DFT results

When TiNbRu2 (Fm-3m) is calculated with r²SCAN, the shear modulus of elasticity is 81 GPa and the elastic modulus is 219 GPa.

We ran r²SCAN on Ba2InAsO6 (Fm-3m) and found that its shear modulus of elasticity is 96 GPa and its elastic modulus is 239 GPa.

We ran GGA-PBEsol on Sc9CO8 (I4/mmm) and found that its shear modulus of elasticity is 125 GPa and its elastic modulus is 307 GPa.

When ordered Na0.5Li0.5N (Pnma) is calculated with r²SCAN, the shear modulus of elasticity is 32 GPa and the elastic modulus is 79 GPa.

We ran r²SCAN on diamond-cubic germanium and found that its shear modulus of elasticity is 55 GPa and its elastic modulus is 132 GPa. In experiments on it, the shear modulus is 54.6 GPa and the Young's modulus is 136 GPa (diamond, isotropic polycrystal average).

We ran r²SCAN on Hf4SiB7 (P-6m2) and found that its shear modulus of elasticity is 198 GPa and its elastic modulus is 464 GPa.

We ran r²SCAN on barium hexafluorohafnate (BaHfF6) (R-3) and found that its shear modulus of elasticity is 26 GPa and its elastic modulus is 64 GPa.

When Zn2Ga4O7F (R3m) is calculated with r²SCAN, the shear modulus of elasticity is 63 GPa and the elastic modulus is 168 GPa.